Calculated properties

r2SCAN predicts that Gd3In5O12 (Ia-3d) has a gadolinium electric field gradient (V_zz) of -6.47 ×10²¹ V/m², an EFG asymmetry parameter η at the Gd site of 0.89, an absolute value of the nuclear quadrupole coupling constant of gadolinium of 199 MHz, a frequency of the uppermost Gd NQR line of 112 MHz, an oxygen electric field gradient (V_zz) of 4.74 ×10²¹ V/m² and an EFG asymmetry parameter η at the O site of 0.69.
r2SCAN+rVV10 predicts that AuGaCl5 (C2/c) has a gallium electric field gradient (V_zz) of 8.24 ×10²¹ V/m², an EFG asymmetry parameter η at the Ga site of 0.96, an absolute value of the nuclear quadrupole coupling constant of gallium of 34.1 MHz and a frequency of the uppermost Ga NQR line of 19.5 MHz.